Simulation summary

With r²SCAN, we obtain for tetragonal PtCu2Zn4 [I4/mmm] a permittivity at 633 nm (ε1) of -14 and a permittivity at 633 nm (ε2) of 20.

Calculations on tetragonal RuAuAl2 [P4/mmm] with r²SCAN yield a permittivity at 633 nm (ε1) of -4.7 and a permittivity at 633 nm (ε2) of 14.

With r²SCAN, we obtain for hexagonal Sc4C2BiSb [P-6m2] a permittivity at 633 nm (ε1) of 3.7 and a permittivity at 633 nm (ε2) of 13.

With r²SCAN, we obtain for rhombohedral CaY2Ir9 [R-3m] a permittivity at 633 nm (ε1) of -10 and a permittivity at 633 nm (ε2) of 34.

Calculations on cubic LaCu3Ti4O12 [Im-3] with r2SCAN+U yield a permittivity at 633 nm (ε1) of 6.7 and a permittivity at 633 nm (ε2) of 0.76.

Calculations on hexagonal LiCu6Al [P-6m2] with r²SCAN yield a permittivity at 633 nm (ε1) of -19 and a permittivity at 633 nm (ε2) of 10.

Calculations on tetragonal BaMn2Ge2 [I4/mmm] with r²SCAN yield a permittivity at 633 nm (ε1) of 10 and a permittivity at 633 nm (ε2) of 20.

Calculations on monoclinic Mg3ZnAl [C2/m] with r²SCAN yield a permittivity at 633 nm (ε1) of -30 and a permittivity at 633 nm (ε2) of 34.